- SiO2 on Si(001) under 1.5% biaxial compression, Si dangling bond (backed by three Si, a centre of the Pb family) near the interface, 0.9 Å into the Si from interface 1, Fermi level at the VBM of Si, against H2 molecules: HSE06 (remark: one site in one model; not checked against measurements) formation energy of the defect in charge state +1 relative to the same site passivated by hydrogen 1.24 eV, formation energy of the defect in charge state 0 relative to the same site passivated by hydrogen 1.15 eV, formation energy of the defect in charge state -1 relative to the same site passivated by hydrogen 1.87 eV
- Si dangling bond (two Si and one O back bonds) near the interface of La-doped HfO₂/SiO₂/Si(001), 0.4 Å into the Si from interface 4, the lower (001) face of Si against SiO2, Fermi level at the VBM of Si, against H2 molecules: HISS (remark: one site in one model; not checked against measurements) formation energy of the defect in charge state +1 relative to the same site passivated by hydrogen 1.07 eV, formation energy of the defect in charge state 0 relative to the same site passivated by hydrogen 1.45 eV, formation energy of the defect in charge state -1 relative to the same site passivated by hydrogen 2.96 eV
- SiO₂ on Si₀.₅Ge₀.₅(001) pseudomorphic to Si, Si dangling bond (backed by two Si and one Ge, a centre of the Pb family) near the interface, 0.9 Å into the Si0.5Ge0.5 from interface 1, Fermi level at the VBM of Si0.5Ge0.5, against H2 molecules: r2SCAN (remark: one site in one model; not checked against measurements) formation energy of the defect in charge state 0 relative to the same site passivated by hydrogen 1.09 eV, formation energy of the defect in charge state -1 relative to the same site passivated by hydrogen 1.19 eV
- O dangling bond with a single Al back neighbor near the interface of an amorphous Al₂O₃ film on monolayer MoS₂, 0.3 Å into the amorphous Al2O3 from interface 2, Fermi level at the VBM of monolayer MoS2, against H2 molecules: HSE06+D3(BJ) (remark: one site in one model; includes a wider rearrangement of the stack; not converged with the cell's size; not checked against measurements) formation energy of the defect in charge state +1 relative to the same site passivated by hydrogen 0.92 eV
- Si dangling bond back-bonded to two N and one O near the Si₂N₂O/Si(001) interface, a-Si₂N₂O, 3.5 Å from interface 1, EF at Si VBM, chemical potential from the H₂ molecule: HISS (remark: one site in one model; not checked against measurements) formation energy of the defect in charge state +1 relative to the same site passivated by hydrogen 2.25 eV, formation energy of the defect in charge state 0 relative to the same site passivated by hydrogen 1.90 eV, formation energy of the defect in charge state -1 relative to the same site passivated by hydrogen 3.58 eV
- Si dangling bond (backed by three N) near the interface of SiO2 on Si3N4 (model 2), 2.3 Å into the amorphous Si3N4 from interface 1, Fermi level at the VBM of amorphous Si3N4, against H2 molecules: HISS (remark: one site in one model; not checked against measurements) formation energy of the defect in charge state +1 relative to the same site passivated by hydrogen 0.05 eV, formation energy of the defect in charge state 0 relative to the same site passivated by hydrogen 1.87 eV, formation energy of the defect in charge state -1 relative to the same site passivated by hydrogen 5.20 eV
- a Ge dangling bond (backed by two Ge and one Si) near the interface of SiO2 on relaxed Si0.25Ge0.75(001), 0.5 Å into the Si0.25Ge0.75 from interface 2, Fermi level at the VBM of Si0.25Ge0.75, against H2 molecules: HSE06 (remark: one site in one model; not checked against measurements) formation energy of the defect in charge state +1 relative to the same site passivated by hydrogen 1.54 eV, formation energy of the defect in charge state 0 relative to the same site passivated by hydrogen 1.01 eV, formation energy of the defect in charge state -1 relative to the same site passivated by hydrogen 1.02 eV
- O dangling bond with a single Al back neighbor near the interface of an amorphous Al₂O₃ film on monolayer WSe₂, 1.0 Å into the amorphous Al2O3 from interface 2, Fermi level at the VBM of monolayer WSe2, against H2 molecules: HISS (remark: one site in one model; a nearby site is lower; a lower state of another sort isn't counted; the defect moves or rebonds away from this site; not checked against measurements) formation energy of the defect in charge state -1 relative to the same site passivated by hydrogen 2.68 eV
- DB_In (back bonds to 2 P + 1 O) near the Al₂O₃/InP interface on the In-terminated (001) face of InP, 0.4 Å into the InP from interface 1, the upper cation-terminated (001) face of InP against Al2O3, Fermi level at the VBM of InP, against H2 molecules: HISS (remark: one site in one model; not checked against measurements) formation energy of the defect in charge state 0 relative to the same site passivated by hydrogen 0.59 eV, formation energy of the defect in charge state -1 relative to the same site passivated by hydrogen 2.31 eV
- near-interface Ge dangling bond with three Ge back-bonds at GeO₂/Ge(001) in model 2, interface 1, 2.3 Å on the Ge side, Fermi level at the Ge valence-band top, referenced to H₂ molecules: HSE06 (remark: one site in one model; not checked against measurements) formation energy of the defect in charge state +1 relative to the same site passivated by hydrogen 1.10 eV, formation energy of the defect in charge state 0 relative to the same site passivated by hydrogen 0.86 eV, formation energy of the defect in charge state -1 relative to the same site passivated by hydrogen 0.84 eV
- a Si dangling bond (backed by two N and one O) near the interface of Si4O5N2 on Si(001), 4.1 Å into the amorphous Si4O5N2 from interface 1, Fermi level at the VBM of Si, against H2 molecules: HISS (remark: one site in one model; not checked against measurements) formation energy of the defect in charge state +1 relative to the same site passivated by hydrogen 0.71 eV, formation energy of the defect in charge state 0 relative to the same site passivated by hydrogen 0.77 eV, formation energy of the defect in charge state -1 relative to the same site passivated by hydrogen 2.44 eV
- an N dangling bond (backed by two Ga and one Al) near the interface of Al2O3 on Al0.25Ga0.75N(0001), 1.3 Å into the Al0.25Ga0.75N from interface 2, the N face, (000-1), of Al0.25Ga0.75N against Al2O3, Fermi level at the VBM of Al0.25Ga0.75N, against H2 molecules: HISS (remark: one site in one model; not checked against measurements) formation energy of the defect in charge state 0 relative to the same site passivated by hydrogen 2.57 eV, formation energy of the defect in charge state -1 relative to the same site passivated by hydrogen 4.58 eV
- a C dangling bond (backed by three Si) near the interface of nitrided SiO2 on 4H-SiC(11-20), 0.8 Å into the 4H-SiC from interface 2, Fermi level at the VBM of 4H-SiC, against H2 molecules: HSE06 (remark: one site in one model; not checked against measurements) formation energy of the defect in charge state +1 relative to the same site passivated by hydrogen 2.56 eV, formation energy of the defect in charge state 0 relative to the same site passivated by hydrogen 2.20 eV, formation energy of the defect in charge state -1 relative to the same site passivated by hydrogen 3.93 eV
- N DB with three Ga back bonds near the Al₂O₃/(0001) GaN interface, 1.2 Å inside GaN from interface 2 between its (000-1) N face and Al₂O₃, Fermi level at the GaN valence band maximum, H₂ molecule as reference: HISS (remark: one site in one model; not checked against measurements) formation energy of the defect in charge state 0 relative to the same site passivated by hydrogen 2.56 eV, formation energy of the defect in charge state -1 relative to the same site passivated by hydrogen 4.28 eV
- gallium dangling bond back-bonded to three arsenic atoms near the interface of Al₂O₃ with the (110) surface of In₀.₅Ga₀.₅As, 1.1 Å into the In0.5Ga0.5As from interface 1, the upper (110) face of In0.5Ga0.5As against Al2O3, Fermi level at the VBM of In0.5Ga0.5As, against H2 molecules: HISS (remark: one site in one model; not checked against measurements) formation energy of the defect in charge state +1 relative to the same site passivated by hydrogen -0.39 eV, formation energy of the defect in charge state 0 relative to the same site passivated by hydrogen 0.79 eV
- O dangling bond with a single Si back neighbor near the interface of an amorphous SiO₂ film on monolayer MoS₂, 1.5 Å into the amorphous SiO2 from interface 1, Fermi level at the VBM of monolayer MoS2, against H2 molecules: r2SCAN+rVV10 (remark: one site in one model; not checked against measurements) formation energy of the defect in charge state -1 relative to the same site passivated by hydrogen 2.79 eV